{"compound": "Zr3Bi2Sb", "space_group": "#63", "system": "-1.5% [010] uniaxial strain", "method": "DFT-r2SCAN", "largest Bi–ligand distance in the first coordination shell [Å]": 3.324, "average transverse strain [%]": 0.346}
{"compound": "CuBiW2O8", "space_group": "P1", "method": "DFT-PBEsol", "largest Bi–ligand distance in the first coordination shell [Å]": 2.371}
{"compound": "ordered Pb2Bi2Se2.5Te2.5", "space_group": "#6", "system": "+2.4% biaxial strain parallel to (001)", "method": "r2SCAN+rVV10", "largest Bi–ligand distance in the first coordination shell [Å]": 3.312, "(001) out-of-plane strain [%]": -2.776}
{"compound": "CoFeBi2O8", "space_group": "#65", "method": "DFT-r2SCAN", "largest Bi–ligand distance in the first coordination shell [Å]": 2.155}
{"compound": "Sc5BiSe4", "space_group": "#71", "system": "-0.5% biaxial strain parallel to (001)", "method": "DFT-r2SCAN", "largest Bi–ligand distance in the first coordination shell [Å]": 2.938, "(001) out-of-plane strain [%]": 0.368}
{"compound": "LuBiO4", "space_group": "#14", "system": "+0.5% [001] uniaxial strain", "method": "DFT-HSE06", "largest Bi–ligand distance in the first coordination shell [Å]": 2.132}
{"compound": "Bi6O8S", "space_group": "#148", "method": "DFT-PBEsol", "remark": "doubtful", "largest Bi–ligand distance in the first coordination shell [Å]": 2.518}
{"compound": "Bi2Sb2STe5", "space_group": "P2/m", "system": "+0.5% biaxial strain in the (001) plane", "method": "HSE06+D3", "largest Bi–ligand distance in the first coordination shell [Å]": 3.175, "(001) out-of-plane strain [%]": -0.639}
{"compound": "Sr2Ga2Bi", "space_group": "#65", "system": "+3% biaxial strain parallel to (001)", "method": "DFT-r2SCAN", "largest Bi–ligand distance in the first coordination shell [Å]": 3.226, "(001) out-of-plane strain [%]": -3.109}
{"compound": "InSnBi", "space_group": "#62", "system": "+1.5% biaxial strain parallel to (010)", "method": "DFT-r2SCAN", "largest Bi–ligand distance in the first coordination shell [Å]": 3.969}
{"compound": "BiN2F5", "space_group": "#71", "method": "HSE06+D3", "largest Bi–ligand distance in the first coordination shell [Å]": 2.136}
{"compound": "SrBi2O4", "space_group": "C2/m", "system": "-2% biaxial strain in the (100) plane", "method": "HSE06+D3", "largest Bi–ligand distance in the first coordination shell [Å]": 2.238, "(100) out-of-plane strain [%]": 0.524}
{"compound": "Sr2ZnPBi", "space_group": "Cmc21", "system": "at 4 GPa", "method": "DFT-r2SCAN", "largest Bi–ligand distance in the first coordination shell [Å]": 3.342, "relative change in volume ΔV/V_0 [%]": -8.108}
{"compound": "Li6TaBiO8", "space_group": "Fmm2", "method": "DFT-HSE06", "largest Bi–ligand distance in the first coordination shell [Å]": 2.190}
{"compound": "demicheleite-(Br) (bismuth sulfide bromide)", "space_group": "#62", "system": "+3.6% biaxial strain parallel to (010)", "method": "r2SCAN+D3(BJ)", "largest Bi–ligand distance in the first coordination shell [Å]": 3.022, "(010) out-of-plane strain [%]": -1.308}
{"compound": "Ti2BiSb3", "space_group": "Fmm2", "system": "-0.5% biaxial strain in the (001) plane", "method": "DFT-r2SCAN", "largest Bi–ligand distance in the first coordination shell [Å]": 2.962, "(001) out-of-plane strain [%]": 0.310}